{"compound": "langasite-type La3Ga5SnO14", "method": "r2SCAN", "field gradient Vzz (La) [×10²¹ V/m²]": -8.56, "field gradient's asymmetry (La)": 0.67, "quadrupole coupling size (La) [MHz]": 42.7, "highest NQR line (La) [MHz]": 8.71, "field gradient Vzz (Sn) [×10²¹ V/m²]": -4.55, "field gradient's asymmetry (Sn)": 0.00}
{"compound": "Sr4GaAl3", "space_group": "Pmm2", "method": "r2SCAN", "field gradient Vzz (Ga) [×10²¹ V/m²]": -4.19, "field gradient's asymmetry (Ga)": 0.39, "quadrupole coupling size (Ga) [MHz]": 17.3, "highest NQR line (Ga) [MHz]": 8.88}
{"compound": "Zr3Zn2", "space_group": "P4_2/mnm, No. 136", "method": "r2SCAN", "field gradient Vzz (Zn) [×10²¹ V/m²]": 1.32, "field gradient's asymmetry (Zn)": 0.05, "quadrupole coupling size (Zn) [MHz]": 3.89, "highest NQR line (Zn) [MHz]": 1.17}
{"compound": "Sr2NiRuO6", "space_group": "I4/m", "method": "r2SCAN+U", "field gradient Vzz (Sr) [×10²¹ V/m²]": -2.57, "field gradient's asymmetry (Sr)": 0.00, "quadrupole coupling size (Sr) [MHz]": 19.0, "highest NQR line (Sr) [MHz]": 3.16, "field gradient Vzz (Ni) [×10²¹ V/m²]": 0.95, "field gradient's asymmetry (Ni)": 0.00}